First-principles data

formula; space group; system; method; remark; result; experimental value
tetragonal In2TiMoO6; P4/mmm; -; AM05; doubtful; average DOS within approximately ±0.2 eV of the Fermi level 0.461 states/eV per atom; -
monoclinic PdNi3Si4; Pm; +1.2% uniaxial strain along [001]; r2SCAN; -; "average DOS within approximately ±0.2 eV of the Fermi level 0.266 states/eV per atom; strain energy 1.030 meV per atom; uniaxial normal stress (compression negative) 2.057 GPa"; -
trigonal SnCd2SeTe2; P3m1; -; rev-vdW-DF2; -; average DOS within approximately ±0.2 eV of the Fermi level 0.142 states/eV per atom; -
monoclinic Co2Pd2GeSi3; Pm; on the lattice of Co2Ni2GeSi3; PBEsol; -; average DOS within approximately ±0.2 eV of the Fermi level 0.258 states/eV per atom; -
tetragonal Hf3CN2; I4/mmm; -; revPBE; -; average DOS within approximately ±0.2 eV of the Fermi level 0.238 states/eV per atom; -
cubic NiFe; Pm-3m; -; PBE; -; "average DOS within approximately ±0.2 eV of the Fermi level 1.603 states/eV per atom; ⟨v_F⟩ 2.640 10⁵ m/s; electron spin polarization in an energy window around E_F -79.18 %; max. atomic spin moment m_s 2.809 μ_B; energy per atom referenced to the P4/mmm structure 146.9 meV per atom"; Fe0.5Ni0.5 (alloy, Fm-3m): ordered moment = 2.6 μB (for Fe, neutron diffraction and magnetometry)
Sn2Si3CGe4; Imm2; -; vdW-DF; -; average DOS within approximately ±0.2 eV of the Fermi level 0.105 states/eV per atom; -
D023 ZrAl3; I4/mmm; at 6 GPa; PBE; -; average DOS within approximately ±0.2 eV of the Fermi level 0.259 states/eV per atom; -
tetragonal Au2In5; I4/mmm; at 8 GPa; LDA; -; average DOS within approximately ±0.2 eV of the Fermi level 0.426 states/eV per atom; -
Ce2SbO2; I4/mmm; -; PBE; -; "average DOS within approximately ±0.2 eV of the Fermi level 1.980 states/eV per atom; electron spin polarization in an energy window around E_F 93.49 %; max. atomic spin moment m_s 0.462 μ_B"; -
tetragonal Y2PCl3; P4/mmm; -4.5% biaxial strain in the (100) plane; PBE; -; "average DOS within approximately ±0.2 eV of the Fermi level 0.203 states/eV per atom; strain energy 62.37 meV per atom; mean in-plane stress σ_∥ (positive = tensile) -9.219 GPa"; -
rhombohedral MoVC2; R-3m; -; PBEsol; -; "average DOS within approximately ±0.2 eV of the Fermi level 0.557 states/eV per atom; ⟨v_F⟩ 5.154 10⁵ m/s; direction-averaged Drude plasma frequency 6.782 eV; Drude plasma frequency for light polarized in the basal plane 6.803 eV; bare c-axis plasma frequency ω_p,c 6.738 eV; direction-averaged resistivity scaling figure of merit (ρ_0λ) 6.004 10⁻¹⁶ Ω m²"; -
hexagonal TaNb3C4; P-6m2; -; PBEsol; -; average DOS within approximately ±0.2 eV of the Fermi level 0.484 states/eV per atom; -
cubic Li3In; Fm-3m; -; PBE; -; "average DOS within approximately ±0.2 eV of the Fermi level 0.403 states/eV per atom; ⟨v_F⟩ 8.444 10⁵ m/s; G_VRH 14.42 GPa; Young's modulus E in the Hill approximation 36.23 GPa; elastic modulus C11 32.27 GPa; elastic modulus C12 21.06 GPa"; -
trigonal GeMo3C3Sn; P3m1; at 10 GPa; PBE; -; average DOS within approximately ±0.2 eV of the Fermi level 0.535 states/eV per atom; -
rhombohedral Ni3Cu3In2; R3m; at 3 GPa; WC; -; average DOS within approximately ±0.2 eV of the Fermi level 0.529 states/eV per atom; -
Ti2IrCu; P4/mmm; on the lattice of Ti2CoCu; WC; -; "average DOS within approximately ±0.2 eV of the Fermi level 0.842 states/eV per atom; ⟨v_F⟩ 2.305 10⁵ m/s"; -
rock salt TiN; -; +3% uniaxial strain along [001]; r2SCAN; -; "average DOS within approximately ±0.2 eV of the Fermi level 0.400 states/eV per atom; ⟨v_F⟩ 7.455 10⁵ m/s"; -
Ni4GePt; P-6m2; on the lattice of Ni4GeSi; r2SCAN; -; average DOS within approximately ±0.2 eV of the Fermi level 1.006 states/eV per atom; -
CsCl-type AgLi; -; -; PBEsol; -; "average DOS within approximately ±0.2 eV of the Fermi level 0.294 states/eV per atom; ⟨v_F⟩ 10.24 10⁵ m/s; G_VRH 16.45 GPa; Young's modulus E in the Hill approximation 44.61 GPa; elastic modulus C11 57.81 GPa; elastic modulus C12 48.76 GPa"; -
hexagonal CaPd5; P6/mmm; -1.6% biaxial strain in the (0001) plane; PBE; -; "average DOS within approximately ±0.2 eV of the Fermi level 0.916 states/eV per atom; strain energy 6.254 meV per atom; mean in-plane stress σ_∥ (positive = tensile) -3.475 GPa"; -
orthorhombic Pd3Co3Si2; Pmmm; -; PBEsol; -; "average DOS within approximately ±0.2 eV of the Fermi level 0.917 states/eV per atom; electron spin polarization in an energy window around E_F -74.00 %; max. atomic spin moment m_s 1.451 μ_B"; -
monoclinic InCuH2O2; C2; -; r²SCAN+D4; -; average DOS within approximately ±0.2 eV of the Fermi level 0.025 states/eV per atom; -
orthorhombic AgAl; Pmmn; -; PBEsol; -; "average DOS within approximately ±0.2 eV of the Fermi level 0.225 states/eV per atom; ⟨v_F⟩ 9.408 10⁵ m/s"; -